First-principles data

PET-OMAD-S (machine-learned potential) gives neutral Se on the S site in Cd4Se3S (space group #221) (32-atom supercell, referenced to the pure elements) a formation energy E_f of 0.0 eV.
MACE-MPA-0+D3(BJ) (machine-learned potential) predicts that neutral Cu at an interstitial site in Se (space group #152) (27-atom supercell, referenced to the pure elements) (remark: doubtful: it relaxed to a cell whose proportions differ from the given one's by over 8%) has a formation energy E_f of 0.4 eV.
WC gives neutral Li at an interstitial site in rock-salt MgO (54-atom host supercell, Mg-rich regime) (remark: doubtful: it includes the strain energy of another functional's geometry) a formation energy E_f of 4.8 eV.
PET-OMat-S (machine-learned potential) predicts that a neutral Ga-site vacancy in GaAlO3 (space group #161) (40-atom supercell, referenced to the pure elements) has a formation energy E_f of 8.4 eV.
PET-OMat-S (machine-learned potential) predicts that a neutral native Si interstitial in SiSn (space group #1) (24-atom host supercell, Si-rich regime) has a formation energy E_f of 2.3 eV.
MACE-MPA-0+D3(BJ) (machine-learned potential) gives neutral Bi on the Sc site in ScBiO2Te (space group #42) (-2% biaxial strain in the (110) plane of the ordered structure, 25-atom supercell, referenced to the pure elements) a formation energy E_f of 4.8 eV.
SevenNet-0 (machine-learned potential) gives a neutral Ni-site vacancy in CoNiSi4 (space group #123) (24-atom supercell, referenced to the pure elements) a formation energy E_f of 1.9 eV.
DFT-LDA predicts that a neutral Ge vacancy in Y2GeI2 (space group R-3m) (35-atom cell, from the pure elements) (remark: doubtful: it includes the strain energy of another functional's geometry) has a formation energy E_f of 2.5 eV.
DFT (PBEsol) predicts that a neutral Ga-site vacancy in zinc-blende GaAs (54-atom host supercell, As-rich regime) has a formation energy E_f of 2.4 eV.
vdW-DF-cx gives neutral Ga on the Sc site in ScGaAl2P4 (space group #123) ((001) biaxial strain ε = +3%, 32-atom cell, relative to the pure elements) (remark: doubtful: it includes the strain energy of another functional's geometry) a formation energy E_f of 3.1 eV.
MACE-MPA-0 (machine-learned potential) predicts that a neutral Te-site vacancy (next to 3 Hf) in HfTiTe4 (space group #164) (24-atom supercell, referenced to the pure elements) (remark: doubtful: it includes the strain energy of another functional's geometry) has a formation energy E_f of 2.4 eV.
MS2 gives neutral Al on the N site (next to 6 Al) in GaAl2N3 (space group #164) (24-atom supercell, referenced to the pure elements) (remark: doubtful: it includes the strain energy of another functional's geometry) a formation energy E_f of 14.9 eV.
rVV10 predicts that a neutral Ge-site vacancy in GeSi2C2Sn (space group #156) (24-atom supercell, referenced to the pure elements) (remark: doubtful: it includes the strain energy of another functional's geometry) has a formation energy E_f of -0.5 eV.
MACE-MPA-0+D3(BJ) (machine-learned potential) predicts that a neutral S-site vacancy in tetragonal ZrOS (48-atom supercell, referenced to the pure elements) has a formation energy E_f of 2.9 eV.
r2SCAN meta-GGA predicts that a neutral Cu-site vacancy in stannite Cu2HgSnSe4 (space group #121) (32-atom supercell, referenced to the pure elements) has a formation energy E_f of 0.5 eV.
SevenNet-l3i5 (machine-learned potential) gives a neutral O interstitial in In5Sn (space group R32) (under +2% of biaxial strain in the (0001) plane, 24-atom cell, Sn-rich) a formation energy E_f of -2.0 eV.
DFT-LDA predicts that a neutral In-site vacancy in Y2ScInN4 (space group #160) (32-atom supercell, referenced to the pure elements) (remark: doubtful: it includes the strain energy of another functional's geometry) has a formation energy E_f of 5.6 eV.
DFT (PBEsol) predicts that a neutral Ga-site vacancy (site 4 of 5) in Ga5Al3As8 (space group #156) (48-atom supercell, referenced to the pure elements) (remark: doubtful: it includes the strain energy of another functional's geometry) has a formation energy E_f of 3.3 eV.
PET-OMAD-S (machine-learned potential) gives neutral C at an interstitial site in body-centered cubic Ba (32-atom supercell, referenced to the pure elements) a formation energy E_f of 1.9 eV.
SevenNet-l3i5 (machine-learned potential) gives a neutral Sn-site vacancy in SnSiO4 (space group #65) (+2% biaxial strain in the (001) plane ({001} in the parent tetragonal cell), 24-atom supercell, referenced to the pure elements) a formation energy E_f of 8.1 eV.
r2SCAN meta-GGA gives neutral Al on the Ga site in Cu2AlGaS4 (space group #82) (32-atom supercell, referenced to the pure elements) a formation energy E_f of -1.0 eV.
PET-OMat-S (machine-learned potential) predicts that a neutral Li-site vacancy in ilmenite-type LiTaO3 (space group #148) (40-atom supercell, referenced to the pure elements) has a formation energy E_f of 4.2 eV.
DFT (PBE) gives a neutral Ni-on-Al antisite in NiAl (space group R-3m) (under +1.6% of biaxial strain in the (0001) plane ({111} on the underlying cubic axes), 32-atom cell, Al-rich) a formation energy E_f of 1.3 eV.
DFT (PBEsol) gives a neutral O vacancy (site 1 of 3) in HfTi3O8 (space group Immm) (36-atom cell, from the pure elements) a formation energy E_f of 5.8 eV.
DFT (PBEsol) gives neutral O at an interstitial site in ZnAl2S4 (space group #227) (28-atom supercell, referenced to the pure elements) a formation energy E_f of -0.7 eV.
PBE+D3(BJ) gives a neutral native Mo interstitial in TaMo2ReS8 (space group #25) (24-atom supercell, referenced to the pure elements) a formation energy E_f of 2.2 eV.
DFT-LDA predicts that a neutral In vacancy in InAlPSb (space group R3m) (28-atom cell, from the pure elements) (remark: doubtful: it includes the strain energy of another functional's geometry) has a formation energy E_f of 4.0 eV.
r2SCAN meta-GGA gives a neutral Si-site vacancy (site 1 of 2) in Pt8GeSi3 (space group #10) (24-atom supercell, referenced to the pure elements) (remark: doubtful: it includes the strain energy of another functional's geometry) a formation energy E_f of 2.6 eV.
DFT (PBEsol) gives a neutral native In interstitial in YInN2 (space group #123) (32-atom supercell, referenced to the pure elements) (remark: doubtful) a formation energy E_f of 6.1 eV.
SevenNet-0 (machine-learned potential) gives a neutral O-site vacancy (site 4 of 4) in Ge3SiO8 (space group #5) (24-atom supercell, referenced to the pure elements) a formation energy E_f of 3.5 eV.
vdW-DF2 predicts that a neutral Si-site vacancy (site 2 of 3) in a sheet of Si3H (32-atom host supercell, H-rich regime) (remark: doubtful: it includes the strain energy of another functional's geometry) has a formation energy E_f of 3.2 eV.
DFT (PBEsol) predicts that a neutral O-site vacancy in K2TaNbO6 (space group #225) (30-atom supercell, referenced to the pure elements) has a formation energy E_f of 5.8 eV.